Simulation summary

DFT (PBE) run on Al7PAs6 (space group Imm2), +1% biaxial strain in the (001) plane finished: volume = 23.4 Å³ per atom
DFT (PBEsol) run on ordered Ba0.25Ca0.75O (space group C2/m), (010) biaxial strain, ε = -0.75% finished: longest distance from Ba to its first shell of neighbours = 2.637 Å, strain normal to the (010) plane = 0.495 %
DFT (PBE) run on ordered Mg0.5Cd0.5Te (space group I-42d) finished: volume = 35.3 Å³ per atom
optB86b-vdW run on Al3Ti (space group I4/mmm), lattice fixed to that of HfAl3 finished: calculated band gap = 0.00 eV; vs measured: unstrained Al3Ti (phase not stated): band gap 0 eV (metallic, no gap)